Simulation summary

Task: estimate the BEEF-vdW result for rhombohedral Ti3Ru4Sb [R-3m] (at the lattice parameters of Sc3Ru4Sb).
Answer: density of states within about 0.2 eV of the Fermi level 1.106 states/eV per atom